First-principles data

* M-niobium pentoxide: r2SCAN energy of formation -2.87 eV per atom [measured: Nb2O5 (phase not stated): formation enthalpy -462.96 kcal/mol (298 K)]
* hexagonal Pd₃NaSi₂ in P6/mmm: r2SCAN energy of formation -0.54 eV per atom
* cubic In₇NbSb₈ in F4̄3m: r2SCAN+rVV10 energy of formation -0.08 eV per atom
* tetragonal Sn₈Ru₁₆Ta₆Ti₂Sr₄K in I4mm: r2SCAN+rVV10 energy of formation -0.49 eV per atom
* rhombohedral SrZrB₂O₆ in R3̄: r2SCAN energy of formation -3.17 eV per atom
* cubic strontium zirconate: r2SCAN energy of formation -3.55 eV per atom [measured: SrZrO3 (Pnma): formation enthalpy -422.6 kcal/mol (298 K)]
* monoclinic ScHfO₄H in P2₁/c: r2SCAN energy of formation -3.20 eV per atom
* trigonal Sc₄N₃Br in P3m1: r2SCAN energy of formation -1.88 eV per atom
* MgBe31C16 in I-43m: r2SCAN+rVV10 energy of formation -0.23 eV per atom
* triclinic V₇NbO₂₀ in P1: r2SCAN energy of formation -2.51 eV per atom
* monoclinic ScCuI₄ in C2/m: r2SCAN+D4 energy of formation -0.99 eV per atom
* orthorhombic Pa₃LuN₄ in Cmmm: r2SCAN energy of formation -1.81 eV per atom